Calculated properties

substrate-free Hf<sub>0.5</sub>Zr<sub>0.5</sub>O<sub>2</sub> film with a thickness of 6 cation layers, cut parallel to the (100) plane of the polar Pca21 crystal, polar axis c, Hf and Zr in alternate planes, 1×2 cell, bare, doped with 1 Ge for Hf per 51 Å² cell, dopants in the outermost cation layer at the face with the lower vacuum level before doping by r²SCAN+rVV10 (remark: not checked against measurements; the doped film is only metastable) → solution energy (taking up rutile GeO2 and giving off monoclinic HfO2) -0.571 eV per Ge, change on doping in the vacuum-level step (face with the higher vacuum level before doping minus face with the lower vacuum level before doping) 0.07 eV